DFT-r2SCAN gives Hg (#65) a colour CIELAB (L*) of 79, a colour CIELAB (a*) of -7, a colour CIELAB (b*) of -8 and a colour CIELAB (C*) of 10.

DFT-r2SCAN gives SrMgP2O7 (P21/c) a hole mass (at 4° from a) of 5.1 m_e, a hole mass (along b) of 9.7 m_e and a hole mass (at 4° from the normal to the ab plane) of 36 m_e.

DFT-HSE06 gives PrTbH2Cl4 (P-6m2) (remark: 4f levels left out) a calculated band gap of 5.1 eV.

r²SCAN+U predicts that the yttrium copper vanadium oxide YCu3V4O12 (#12) has a magnetisation of 0.12 T and a spin polarisation at Fermi level of 100 %.